First-principles data

At the hybrid DFT (HSE06) level, the (V_Si + In_Si) complex in c-Si (charge -1, spin 1, about D3d symmetry, nucleus: In with 6 Si at 2.83 to 2.85 Å, part of the defect, 2.83 Å from the atom with the most spin) (remark: the isotropic part lacks core polarization) shows an isotropic hyperfine coupling constant a_iso for ¹¹⁵In of -373 MHz and an anisotropic ¹¹⁵In hyperfine interaction constant b (A∥ = a + 2b) of 3.47 MHz.
According to PBE0-D3(BJ)//ωB97X-D3(BJ), the product complex (PC) for the ligand exchange InF₃(g) + AlCl₃(g) → InClF₂(g) + AlCl₂F(g) (multiplicity = 1) (remark: not checked against measurements) has a 298 K enthalpy referenced to the isolated reactants of -291.5 kJ mol⁻¹.
According to PBEsol + Boltzmann transport, hcp Ru(0001) with one adsorbed S atom per cell (101 Å² surface cell) (remark: the same calculation in r2SCAN missed its lab check) has a surface diffuseness 1 − p (0 = fully specular) of 0.372, a thickness-normalised excess resistivity Δρ·d for one surface of a thick film of 2.67 μΩ cm nm, a diffuse scattering cross-section per defect, σ_diff of 34.2 Å² and a Δ(ρt) relative to the clean surface, per defect per nm² of 2.46 μΩ cm nm.
At the r2SCAN-D4//ωB97X-D3(BJ) level, the unimolecular gas-phase decomposition of Nb(SiH₃)F₄ to NbF₄ + SiH₃ (remark: not checked against measurements) shows a bond dissociation energy (BDE) at 0 K of 1.79 eV.
At the HSE06 + Boltzmann transport with a constant mean free path level, Lu1 Si1 [Cmcm] (r2SCAN-relaxed structure, c < a < b) (remark: not checked against measurements) shows a Δρ_⊥/ρ_0 (orbital, averaged over three axes, Bλ = 100 T·nm) of 0.61 %, a Δρ_⊥/ρ_0 (orbital, averaged over three axes, Bλ = 1000 T·nm) of 29 %, a longitudinal orbital magnetoresistance Δρ/ρ at Bℓ = 100 T nm, averaged over three axes of 0.32 % and a longitudinal orbital magnetoresistance Δρ/ρ at Bℓ = 1000 T nm, averaged over three axes of 15 %.
According to r2SCAN+rVV10, the band of the symmetric N-H stretch of hydrogen-bonded NH2 bonded to Si (one mode per cell) at the reacting site after the step N-H* + Hf(NEtMe)4 → N-Hf(NEtMe)3* + HNEtMe on α-cristobalite SiO2(101) with 4.9 NH2 per nm² (1.6 nm² cell) (remark: not checked against measurements; one of several forms of this termination; the product may have lower forms) has an out-of-plane IR intensity per cell of 66 km/mol.
At the hybrid DFT (HSE06) level, an O vacancy near the interface of amorphous Al2O3 on amorphous In3GaZn2O8 (0.4 Å into the amorphous Al2O3 from interface 1, at a site bonded to 3 Al) (remark: one site in one model) shows a net spin polarization N↑ − N↓ in charge state 0 of 0.00 Bohr magnetons and a d_min(Al–Al) across the vacancy, q = 0 of 2.70 Å.
According to PBE0-D3(BJ)//ωB97X-D3(BJ), the gas-phase dissociation TiCp(OMe) → TiCp + OCH3 (remark: not checked against measurements; a ground state's spin is unsure) has a bond dissociation energy (BDE) at 0 K of 4.83 eV.